amorphous InGaZnO4, O atom (bonded to 2 In and 1 Zn; 3.15 Å from the defect) at interstitial H (charge +1; as a hydroxyl; nearest metals Zn at 2.2 Å, Zn at 2.4 Å, Zn at 2.7 Å, In at 2.7 Å and In at 2.9 Å) by HSE06 on r²SCAN geometries (remark: such values missed their lab check; a learned potential made the glass) → ¹⁷O quadrupolar coupling constant C_Q 3.21 MHz